Calculated properties

DFT (PBEsol) run on AuCaLaPd(110) surface (F-43m, cubic), 10.2 Å thick finished: density of states within about 0.2 eV of the Fermi level = 0.809 states/eV per atom